First-principles data

With RPBE//rev-vdW-DF2, we obtain for the reaction Rh(acac)(cod)* → Rh(cod)* + acac* on Rh(111) precovered with 2.5 CH3 per nm² (1.57 nm² cell, acac: acetylacetonate, cod: 1,5-cyclooctadiene) (remark: the layer rearranges into a higher form than its reference, and a lower one may exist; the search may have missed a lower arrangement of the layer; DFT didn't follow the whole path; the reactant is unbound in this method, so this means little) an activation barrier from the adsorbed reactant of 0.46 eV. Calculations on Ir(cod)* → Ir(cyclo[CCH2CH2CHCHCH2CH2CH])* + H* on Ir(100) (cod: 1,5-cyclooctadiene) with RPBE//rev-vdW-DF2 yield an activation barrier from the adsorbed reactant of 0.92 eV. With rev-vdW-DF2, we obtain for the reaction MoH2Cp2* → MoH2(Cp)* + (Cp)* on Mo(110) precovered with 4.6 NH per nm² (1.75 nm² surface supercell) (remark: this method missed its lab check on clean surfaces' barriers; an adsorbate's ring lies on the surface, and has nearly left its metal) an activation barrier from the adsorbed reactant of 0.39 eV. With optB88-vdW//rev-vdW-DF2, we obtain for scission of surface-bound Ru(CH2CHCHCH2)(CO)3 into surface-bound Ru(CH2CHCHCH2)(CO)2 and CO on Ru(0001) predosed with H to 10.1 atoms/nm² (1.59 nm² surface supercell) (remark: the same calculation in rev-vdW-DF2 missed its lab check on clean surfaces' barriers; a ligand is bound by another atom than usual; the search may have missed a lower arrangement of the layer) an activation barrier from the adsorbed reactant of 0.38 eV. Calculations on adsorbed Al(CH3)3I splitting into adsorbed Al(CH3)2I and CH3 on θ-CuAl2(101) (Al/Cu-terminated) with r2SCAN+rVV10//rev-vdW-DF2 (remark: the same calculation in rev-vdW-DF2 missed its lab check) yield an activation barrier from the adsorbed reactant of 0.93 eV.